{"formula": "amorphous multicomponent oxide with In, Ga and Zn cations in a mole ratio of 2:3:1", "case": "Ga atom (bonded to 4 O at 1.83 to 1.85 Å), defect-free, quenched sample 6", "xc": "LAK on r2SCAN geometries", "remark": "such values missed their lab check; a learned potential made the glass", "quadrupole coupling C_Q of ⁷¹Ga [MHz]": -8.7}
{"formula": "amorphous Ga-Zn mixed oxide with a molar Ga-to-Zn ratio of 5:1", "case": "Ga atom (bonded to 4 O; 3.60 Å from the defect) at an O vacancy (charge +2; the missing O was bonded to 3 Ga; nearest metals Ga at 1.9 Å, Ga at 2.8 Å, Ga at 2.9 Å, Ga at 3.1 Å and Ga at 3.6 Å)", "xc": "HSE06 on r2SCAN geometries", "remark": "such values missed their lab check; a learned potential made the glass; includes a lasting rearrangement of the glass", "quadrupole coupling C_Q of ⁷¹Ga [MHz]": -16.5}
{"formula": "amorphous In-Ga oxide (In:Ga = 3:1)", "case": "Ga atom (bonded to 4 O; 3.43 Å from the defect) at an O vacancy (charge +2; the missing O was bonded to 2 In and 1 Ga; nearest metals Ga at 2.0 Å, In at 2.5 Å, In at 3.0 Å, In at 3.2 Å and Ga at 3.4 Å)", "xc": "DFT (r2SCAN)", "remark": "such values missed their lab check; a learned potential made the glass; includes a lasting rearrangement of the glass", "quadrupole coupling C_Q of ⁷¹Ga [MHz]": 19.7, "field-gradient asymmetry η": 0.22}
{"formula": "amorphous Ga-Zn oxide (Ga:Zn = 2:1)", "case": "Ga atom (with a share of the trapped electrons; neighbours O at 1.86, 1.94 and 1.95 Å; nearest metal Ga at 2.53 Å; 1.42 Å from the defect) at an O vacancy with one H 2.6 Å away (charge -1; as H on metal; the missing O was bonded to 3 Ga; the metals nearest to the vacant site are Ga at 1.4 Å, Ga at 1.6 Å, Ga at 2.2 Å, Ga at 3.4 Å and Zn at 3.4 Å)", "xc": "LAK on r2SCAN geometries", "remark": "such values missed their lab check; a learned potential made the glass; metals trap two of the electrons", "quadrupole coupling C_Q of ⁷¹Ga [MHz]": -25.3, "field-gradient asymmetry η": 0.58}
{"formula": "amorphous multicomponent oxide with In, Ga and Zn cations in a mole ratio of 1:4:1", "case": "Ga atom (bonded to 4 O; 3.32 Å from the defect) at an O vacancy (charge 0; the missing O was bonded to 2 Ga and 1 Zn; nearest metals Zn at 1.3 Å, Ga at 1.5 Å, Ga at 2.9 Å, Ga at 3.2 Å and Ga at 3.3 Å)", "xc": "HSE06 on r2SCAN geometries", "remark": "such values missed their lab check; a learned potential made the glass", "quadrupole coupling C_Q of ⁷¹Ga [MHz]": -23.0}
{"formula": "amorphous multicomponent oxide with In, Ga and Zn cations in a mole ratio of 10:1:1", "case": "Ga atom (bonded to 4 O at 1.83 to 1.87 Å), defect-free, quenched sample 7", "xc": "r2SCAN with semicore states", "remark": "such values missed their lab check; a learned potential made the glass", "quadrupole coupling C_Q of ⁷¹Ga [MHz]": -11.7}
{"formula": "amorphous In-Ga mixed oxide with a molar In-to-Ga ratio of 1:2", "case": "Ga atom (bonded to 4 O; 3.59 Å from the defect) at interstitial H (charge -1; as H on metal; nearest metals Ga at 1.6 Å, In at 2.5 Å, Ga at 2.7 Å, Ga at 2.8 Å and In at 3.5 Å)", "xc": "DFT (r2SCAN)", "remark": "such values missed their lab check; a learned potential made the glass; usually not the lowest form at this charge; includes a lasting rearrangement of the glass", "quadrupole coupling C_Q of ⁷¹Ga [MHz]": -15.5, "field-gradient asymmetry η": 0.77}
{"formula": "amorphous Ga-Zn oxide (Ga:Zn = 1:1)", "case": "Ga atom (bonded to 4 O; 3.20 Å from the defect) at interstitial H (charge -1; as a hydroxyl; nearest metals Zn at 2.4 Å, Ga at 2.5 Å, Ga at 2.6 Å, Zn at 2.7 Å and Ga at 3.0 Å)", "xc": "DFT (r2SCAN)", "remark": "such values missed their lab check; a learned potential made the glass; metals trap two of the electrons; includes a lasting rearrangement of the glass; the sign means little, as η is near 1", "quadrupole coupling C_Q of ⁷¹Ga [MHz]": -25.7, "field-gradient asymmetry η": 0.99}